PBE0-D3(BJ)//ωB97X-D3(BJ) gives the gas-phase ion-pair formation e⁻ + IrCp(NH3) → IrCp⁻ + NH3⁺ + e⁻ (remark: not checked against measurements) a 0 K thermochemical limit for the reaction of 10.52 eV. r2SCAN-D4//ωB97X-D3(BJ) gives the gas-phase dissociative ionization e⁻ + AlH3(PMe3) → AlH3 + PMe3⁺ + 2 e⁻ (remark: not checked against measurements) a 0 K thermochemical limit for the reaction of 8.75 eV. B2GP-PLYP-D3(BJ)//ωB97X-D3(BJ) predicts that dissociative ionization of gaseous RhH(PF3)2 to RhH(PF3)⁺ + PF3 + 2e⁻ by electron impact (remark: not checked against measurements) has a 0 K thermochemical limit for the reaction of 9.74 eV. ωB97M-V//ωB97X-D3(BJ) gives the gas-phase dissociative ionization e⁻ + GeMe3(iPr) → GeMe2(iPr) + CH3⁺ + 2 e⁻ (remark: not checked against measurements) a 0 K thermochemical limit for the reaction of 13.18 eV. CCSD(T)//ωB97X-D3(BJ) gives the gas-phase dissociative ionization e⁻ + InMe2(nPr) → InMe(nPr)⁺ + CH3 + 2 e⁻ (remark: not checked against measurements) a 0 K thermochemical limit for the reaction of 8.40 eV. PBE0-D3(BJ)//ωB97X-D3(BJ) predicts that the OH⁺ + Bi(OH) + 2e⁻ fragmentation channel of gas-phase Bi(OH)2 under electron impact (remark: not checked against measurements) has a 0 K thermochemical limit for the reaction of 15.61 eV. ωB97M-V//ωB97X-D3(BJ) predicts that the gas-phase dissociative ionization e⁻ + CH2ClBr → CHClBr + H⁺ + 2 e⁻ has a 0 K thermochemical limit for the reaction of 17.54 eV. ωB97M-V//ωB97X-D3(BJ) gives the gas-phase dissociative ionization e⁻ + ZrF(NMe2) → ZrF⁺ + NMe2 + 2 e⁻ (remark: not checked against measurements; a ground state's spin is unsure) a 0 K thermochemical limit for the reaction of 10.43 eV. r2SCAN-D4//ωB97X-D3(BJ) predicts that the gas-phase dissociative electron attachment e⁻ + ZrEt → Zr + C2H5⁻ (remark: not checked against measurements; a ground state's spin is unsure; an atom's spin-orbit lowering may be too small) has a 0 K thermochemical limit for the reaction of 2.83 eV. ωB97M-V//ωB97X-D3(BJ) gives the gas-phase dissociative ionization e⁻ + Ga(EtCp) → Ga + EtCp⁺ + 2 e⁻ (remark: not checked against measurements; a ground state's spin is unsure) a 0 K thermochemical limit for the reaction of 11.44 eV. ωB97M-V//ωB97X-D3(BJ) predicts that the electron-attachment-induced cleavage of vapor-phase RuO3F2 into neutral RuO2F2 and the atomic oxygen anion (remark: not checked against measurements; unsure, as CCSD(T) disagrees; spin-contaminated) has a 0 K thermochemical limit for the reaction of -0.03 eV. B2GP-PLYP-D3(BJ)//ωB97X-D3(BJ) predicts that the gas-phase dissociative ionization e⁻ + ZnH(OEt) → ZnH⁺ + OEt + 2 e⁻ (remark: not checked against measurements; a structure keeps a stray imaginary mode) has a 0 K thermochemical limit for the reaction of 11.62 eV. CCSD(T)//ωB97X-D3(BJ) gives the process CH3Br(g) + e⁻ → CH2Br(g) + H⁺(g) + 2e⁻ a 0 K thermochemical limit for the reaction of 17.86 eV. ωB97M-V//ωB97X-D3(BJ) predicts that the gas-phase dissociative ionization e⁻ + MoH2F4 → MoH2F3 + F⁺ + 2 e⁻ (remark: not checked against measurements) has a 0 K thermochemical limit for the reaction of 20.99 eV. ωB97M-V//ωB97X-D3(BJ) gives the process SiH2Cl2(g) + e⁻ → SiHCl2(g) + H⁺(g) + 2e⁻ (remark: not checked against measurements) a 0 K thermochemical limit for the reaction of 17.36 eV. CCSD(T)//ωB97X-D3(BJ) gives the gas-phase dissociative ionization e⁻ + SiMe2F2 → SiMeF2 + CH3⁺ + 2 e⁻ (remark: not checked against measurements) a 0 K thermochemical limit for the reaction of 13.99 eV. ωB97M-V//ωB97X-D3(BJ) gives FeCl(CO)4⁺ formation from gas-phase FeCl2(CO)4 (e⁻ + FeCl2(CO)4 → FeCl(CO)4⁺ + Cl + 2e⁻) (remark: not checked against measurements; a ground state's spin is unsure) a 0 K thermochemical limit for the reaction of 10.68 eV. ωB97M-V//ωB97X-D3(BJ) gives the gas-phase dissociative electron attachment e⁻ + Fe(iPr-amd) → Fe⁻ + iPr-amd (iPr-amd: N,N'-diisopropylacetamidinato) (remark: not checked against measurements; a ground state's spin is unsure) a 0 K thermochemical limit for the reaction of 2.52 eV. r2SCAN-D4//ωB97X-D3(BJ) predicts that the gas-phase dissociative ionization e⁻ + Mo(NtBu)(OH)2 → Mo(OH)2 + NtBu⁺ (rearranged) + 2 e⁻ (remark: not checked against measurements; a ground state's spin is unsure) has a 0 K thermochemical limit for the reaction of 10.54 eV. r2SCAN-D4//ωB97X-D3(BJ) predicts that the process RuCl(CO)(g) + e⁻ → Ru(CO)(g) + Cl⁺(g) + 2e⁻ (remark: not checked against measurements; a ground state's spin is unsure) has a 0 K thermochemical limit for the reaction of 16.64 eV. ωB97M-V//ωB97X-D3(BJ) gives the gas-phase dissociative electron attachment e⁻ + BEt2 → BEt + C2H5⁻ (remark: not checked against measurements) a 0 K thermochemical limit for the reaction of 3.25 eV. PBE0-D3(BJ)//ωB97X-D3(BJ) gives the gas-phase dissociative ionization e⁻ + GeClI3 → GeClI2 + I⁺ + 2 e⁻ (remark: not checked against measurements) a 0 K thermochemical limit for the reaction of 12.71 eV. CCSD(T)//ωB97X-D3(BJ) gives the gas-phase dissociative ionization e⁻ + SiMeF2 → SiF2⁺ + CH3 + 2 e⁻ (remark: not checked against measurements) a 0 K thermochemical limit for the reaction of 12.52 eV. B2GP-PLYP-D3(BJ)//ωB97X-D3(BJ) gives the gas-phase dissociative ionization e⁻ + SiH(OH)2 → SiH(OH) + OH⁺ + 2 e⁻ (remark: not checked against measurements) a 0 K thermochemical limit for the reaction of 16.91 eV. ωB97M-V//ωB97X-D3(BJ) predicts that the gas-phase dissociative ionization e⁻ + MoCpF → MoCp⁺ + F + 2 e⁻ (remark: not checked against measurements) has a 0 K thermochemical limit for the reaction of 12.25 eV. PBE0-D3(BJ)//ωB97X-D3(BJ) predicts that the gas-phase dissociative ionization e⁻ + SiMe3(OtBu) → SiMe3⁺ + OtBu + 2 e⁻ (remark: not checked against measurements) has a 0 K thermochemical limit for the reaction of 11.01 eV. r2SCAN-D4//ωB97X-D3(BJ) gives the Br⁻ + BBr2⁺ ion-pair channel of gas-phase BBr3 under electron impact (remark: not checked against measurements) a 0 K thermochemical limit for the reaction of 8.04 eV. CCSD(T)//ωB97X-D3(BJ) gives the gas-phase dissociative ionization e⁻ + nPr → C3H6 + H⁺ + 2 e⁻ (parent molecule: propyl radical) (remark: not checked against measurements) a 0 K thermochemical limit for the reaction of 14.97 eV. r2SCAN-D4//ωB97X-D3(BJ) predicts that the process BeCl2(g) + e⁻ → BeCl(g) + Cl⁺(g) + 2e⁻ (remark: not checked against measurements) has a 0 K thermochemical limit for the reaction of 18.47 eV. CCSD(T)//ωB97X-D3(BJ) predicts that dissociative ionization of gaseous TiCl(NH2) to TiCl⁺ + NH2 + 2e⁻ by electron impact (remark: not checked against measurements) has a 0 K thermochemical limit for the reaction of 11.20 eV. PBE0-D3(BJ)//ωB97X-D3(BJ) gives the gas-phase dissociative electron attachment e⁻ + HfH3(SH) → HfH2(SH) + H⁻ (remark: not checked against measurements) a 0 K thermochemical limit for the reaction of 2.63 eV. r2SCAN-D4//ωB97X-D3(BJ) predicts that the gas-phase dissociative ionization e⁻ + IrMeCl2 → IrMeCl⁺ + Cl + 2 e⁻ (remark: not checked against measurements) has a 0 K thermochemical limit for the reaction of 12.34 eV.